DFT results

When n-type conduction in Bi2ZnF8 (C2/m) is calculated with HSE06 + spin-orbit coupling, the thermoelectric power (TEP) at 600 K with doping of 1e+18 per cubic centimetre is -731 μV/K, the thermoelectric power (TEP) at 600 K with doping of 1e+19 per cubic centimetre is -532 μV/K, the thermoelectric power (TEP) at 600 K with doping of 1e+20 per cubic centimetre is -335 μV/K and the thermoelectric power (TEP) at 600 K with doping of 1e+21 per cubic centimetre is -144 μV/K.

We ran r2SCAN + spin-orbit coupling on holes in the valence band of NaCl-type ErSb (remark: The undoped crystal's own electrons and holes change the coefficient by 10 μV/K or more up to 10²¹ per cm³ at 300 K, up to 10²¹ at 600 K and up to 10²¹ at 900 K, and the second set's often at heavier doping and lower temperature too. Those values, of which some even have their sign reversed, hang on the overlap, and on giving electrons and holes the same relaxation time. r2SCAN can close a real gap. In the DFT code and without spin-orbit coupling, HSE06 gives these bands no gap) and found that its thermoelectric power (TEP) at 600 K with doping of 1e+18 per cubic centimetre is -13 μV/K, its thermoelectric power (TEP) at 600 K with doping of 1e+19 per cubic centimetre is -13 μV/K, its thermoelectric power (TEP) at 600 K with doping of 1e+20 per cubic centimetre is -12 μV/K and its thermoelectric power (TEP) at 600 K with doping of 1e+21 per cubic centimetre is 5 μV/K.

We ran HSE06 + spin-orbit coupling on electrons in Sr3P4O13 (P-1) and found that its thermoelectric power (TEP) at 600 K with doping of 1e+18 per cubic centimetre is -490 μV/K, its thermoelectric power (TEP) at 600 K with doping of 1e+19 per cubic centimetre is -294 μV/K and its thermoelectric power (TEP) at 600 K with doping of 1e+20 per cubic centimetre is -122 μV/K.

When electrons in Sr4SbAsO (I4mm) is calculated with HSE06 + spin-orbit coupling, the thermoelectric power (TEP) at 600 K with doping of 1e+18 per cubic centimetre is -441 μV/K, the thermoelectric power (TEP) at 600 K with doping of 1e+19 per cubic centimetre is -249 μV/K and the thermoelectric power (TEP) at 600 K with doping of 1e+20 per cubic centimetre is -96 μV/K.

When holes in the valence band of BaIn2P2 (P21/m) is calculated with r2SCAN + spin-orbit coupling (remark: The undoped crystal's own electrons and holes change the coefficient by 10 μV/K or more up to 10¹⁹ per cm³ at 900 K, and the second set's often at heavier doping and lower temperature too. Those values hang on the gap, and on giving electrons and holes the same relaxation time. r2SCAN usually makes a gap too narrow. HSE06 gives these bands a gap of 0.96 eV), the thermoelectric power (TEP) at 600 K with doping of 1e+18 per cubic centimetre is 563 μV/K, the thermoelectric power (TEP) at 600 K with doping of 1e+19 per cubic centimetre is 373 μV/K, the thermoelectric power (TEP) at 600 K with doping of 1e+20 per cubic centimetre is 188 μV/K and the thermoelectric power (TEP) at 600 K with doping of 1e+21 per cubic centimetre is 46 μV/K.

We ran HSE06 + spin-orbit coupling on n-type conduction in Mo2Sb2O11 (R-3m) and found that its thermoelectric power (TEP) at 600 K with doping of 1e+18 per cubic centimetre is -616 μV/K, its thermoelectric power (TEP) at 600 K with doping of 1e+19 per cubic centimetre is -418 μV/K, its thermoelectric power (TEP) at 600 K with doping of 1e+20 per cubic centimetre is -224 μV/K and its thermoelectric power (TEP) at 600 K with doping of 1e+21 per cubic centimetre is -90 μV/K.

When holes in the valence band of CaC2O2N2 (R3c) is calculated with r2SCAN + spin-orbit coupling, the thermoelectric power (TEP) at 600 K with doping of 1e+18 per cubic centimetre is 792 μV/K, the thermoelectric power (TEP) at 600 K with doping of 1e+19 per cubic centimetre is 593 μV/K, the thermoelectric power (TEP) at 600 K with doping of 1e+20 per cubic centimetre is 394 μV/K and the thermoelectric power (TEP) at 600 K with doping of 1e+21 per cubic centimetre is 190 μV/K.

When electrons in Hg3CdSe4 (Pmn21) is calculated with HSE06 + spin-orbit coupling, the thermoelectric power (TEP) at 600 K with doping of 1e+18 per cubic centimetre is -154 μV/K and the thermoelectric power (TEP) at 600 K with doping of 1e+19 per cubic centimetre is -73 μV/K.

When holes in FeGeS (P21/c) is calculated with r2SCAN + spin-orbit coupling (remark: The undoped crystal's own electrons and holes change the coefficient by 10 μV/K or more up to 10¹⁹ per cm³ at 600 K and up to 10²⁰ at 900 K, and the second set's often at heavier doping and lower temperature too. Those values, of which some even have their sign reversed, hang on the gap, and on giving electrons and holes the same relaxation time. r2SCAN usually makes a gap too narrow), the thermoelectric power (TEP) at 600 K with doping of 1e+18 per cubic centimetre is -162 μV/K, the thermoelectric power (TEP) at 600 K with doping of 1e+19 per cubic centimetre is 248 μV/K, the thermoelectric power (TEP) at 600 K with doping of 1e+20 per cubic centimetre is 422 μV/K and the thermoelectric power (TEP) at 600 K with doping of 1e+21 per cubic centimetre is 232 μV/K.

When n-type conduction in ordered PtSe0.5S0.5 (P-4m2) is calculated with r2SCAN + spin-orbit coupling (remark: The undoped crystal's own electrons and holes change the coefficient by 10 μV/K or more up to 10¹⁹ per cm³ at 600 K and up to 10¹⁹ at 900 K, and the second set's often at heavier doping and lower temperature too. Those values hang on the gap, and on giving electrons and holes the same relaxation time. r2SCAN usually makes a gap too narrow. HSE06 gives these bands a gap of 1.38 eV), the thermoelectric power (TEP) at 600 K with doping of 1e+18 per cubic centimetre is -162 μV/K, the thermoelectric power (TEP) at 600 K with doping of 1e+19 per cubic centimetre is -366 μV/K, the thermoelectric power (TEP) at 600 K with doping of 1e+20 per cubic centimetre is -198 μV/K and the thermoelectric power (TEP) at 600 K with doping of 1e+21 per cubic centimetre is -83 μV/K.

We ran HSE06 + spin-orbit coupling on holes in the valence band of Ag2CdSiTe2Se2 (C2) and found that its thermoelectric power (TEP) at 600 K with doping of 1e+18 per cubic centimetre is 625 μV/K, its thermoelectric power (TEP) at 600 K with doping of 1e+19 per cubic centimetre is 430 μV/K, its thermoelectric power (TEP) at 600 K with doping of 1e+20 per cubic centimetre is 256 μV/K and its thermoelectric power (TEP) at 600 K with doping of 1e+21 per cubic centimetre is 112 μV/K.

We ran r2SCAN + spin-orbit coupling on holes in Ba4BiPO (I4mm) (remark: The undoped crystal's own electrons and holes change the coefficient by 10 μV/K or more up to 10¹⁸ per cm³ at 600 K and up to 10¹⁹ at 900 K, and the second set's often at heavier doping and lower temperature too. Those values hang on the gap, and on giving electrons and holes the same relaxation time. r2SCAN usually makes a gap too narrow. HSE06 gives these bands a gap of 0.69 eV) and found that its thermoelectric power (TEP) at 600 K with doping of 1e+18 per cubic centimetre is 446 μV/K, its thermoelectric power (TEP) at 600 K with doping of 1e+19 per cubic centimetre is 280 μV/K, its thermoelectric power (TEP) at 600 K with doping of 1e+20 per cubic centimetre is 119 μV/K and its thermoelectric power (TEP) at 600 K with doping of 1e+21 per cubic centimetre is 43 μV/K.

When holes in the valence band of Li2IrIn (F-43m) is calculated with HSE06 + spin-orbit coupling, the thermoelectric power (TEP) at 600 K with doping of 1e+18 per cubic centimetre is -8 μV/K, the thermoelectric power (TEP) at 600 K with doping of 1e+19 per cubic centimetre is -8 μV/K, the thermoelectric power (TEP) at 600 K with doping of 1e+20 per cubic centimetre is -8 μV/K and the thermoelectric power (TEP) at 600 K with doping of 1e+21 per cubic centimetre is -9 μV/K.

We ran r2SCAN + spin-orbit coupling on holes in IrSbS4 (C2/m) (remark: The undoped crystal's own electrons and holes change the coefficient by 10 μV/K or more up to 10¹⁸ per cm³ at 900 K, and the second set's often at heavier doping and lower temperature too. Those values hang on the gap, and on giving electrons and holes the same relaxation time. r2SCAN usually makes a gap too narrow. HSE06 gives these bands a gap of 1.78 eV) and found that its thermoelectric power (TEP) at 600 K with doping of 1e+18 per cubic centimetre is 760 μV/K, its thermoelectric power (TEP) at 600 K with doping of 1e+19 per cubic centimetre is 561 μV/K, its thermoelectric power (TEP) at 600 K with doping of 1e+20 per cubic centimetre is 363 μV/K and its thermoelectric power (TEP) at 600 K with doping of 1e+21 per cubic centimetre is 170 μV/K.

We ran HSE06 + spin-orbit coupling on holes in the valence band of Bi3NbO7 (C2221) and found that its thermoelectric power (TEP) at 600 K with doping of 1e+18 per cubic centimetre is 753 μV/K, its thermoelectric power (TEP) at 600 K with doping of 1e+19 per cubic centimetre is 555 μV/K, its thermoelectric power (TEP) at 600 K with doping of 1e+20 per cubic centimetre is 357 μV/K and its thermoelectric power (TEP) at 600 K with doping of 1e+21 per cubic centimetre is 162 μV/K.

When electrons in KAuTe (P63/mmc) is calculated with r2SCAN + spin-orbit coupling (remark: The undoped crystal's own electrons and holes change the coefficient by 10 μV/K or more up to 10¹⁹ per cm³ at 300 K, up to 10¹⁹ at 600 K and up to 10²⁰ at 900 K, and the second set's often at heavier doping and lower temperature too. Those values hang on the overlap, and on giving electrons and holes the same relaxation time. r2SCAN can close a real gap), the thermoelectric power (TEP) at 600 K with doping of 1e+18 per cubic centimetre is -65 μV/K, the thermoelectric power (TEP) at 600 K with doping of 1e+19 per cubic centimetre is -72 μV/K and the thermoelectric power (TEP) at 600 K with doping of 1e+20 per cubic centimetre is -56 μV/K.